formula	symmetry	system	theory	remark	result
Al2Te4Zn	Pmn2_1	-	r2SCAN	-	net spin moment 0.0 μB per atom
As4Br2F4Ir4Sr5	I4/mmm	-	r2SCAN+rVV10	-	heat of formation -2.1 eV per atom
MnP-type PdSn	-	compare: mixture	RPBE against the same mixture relaxed again	-	RPBE formation energy with respect to the mixture of competing phases -39 meV/atom
Y2AlN	Cmcm	-	r2SCAN	-	maximum magnetic moment on an individual atom 0.08 μB; magnetization 0.09 T; absolute spin polarisation at the Fermi level 10 %
Ac3C4Ir(1 1 0) surface	C2/m	-	r2SCAN+rVV10	-	surface formation energy 1.0 J m-2
AsCsGeIrRu	Imm2	-	r2SCAN	-	net spin moment 0.0 μB per atom
B2CMn2Y	I4/mmm	-	r2SCAN	-	maximum magnetic moment on an individual atom 3.01 μB; magnetization 0.00 T; absolute spin polarisation at the Fermi level 0.00 %; E(lowest non-FM order) − E(FM) -64 meV per magnetic atom
Al4B4O14PbSr	P-1	-	r2SCAN	-	decomposition energy (negative if stable) 81 meV/atom
LaMo2O8Tl	I-4	vacancy on the Tl sublattice	r2SCAN, against HSE06's band edges	-	acceptor level position above E_v 0.77 eV; depth of the defect's deepest level from the nearer band edge 0.77 eV
Ca3Ge5La2(5 1 1) surface	Cmcm	-	r2SCAN	-	surface formation energy 0.7 J m-2
LaRbSe2(10-14) surface	R-3m	-	r2SCAN+rVV10	-	surface formation energy 0.4 J m-2
Al3VO6	Pna21	-	r2SCAN	the magnetic order is undecided	maximum magnetic moment on an individual atom 1.49 μB; magnetization 0.25 T; E(lowest non-FM order) − E(FM) 0.0 meV per magnetic atom
AlB2BiO6	R-3	-	r2SCAN+rVV10	-	bulk modulus 176 GPa
Al2CTi2	P-3m1	-	r2SCAN+rVV10	-	volume per atom 14 Å³ per atom
Hg2Te3Zn	Cc	-	HSE06+D3	-	heat of formation -0.3 eV per atom
Ba2LuNbO6	Fm-3m	-	HSE06	-	net spin moment 0.0 μB per atom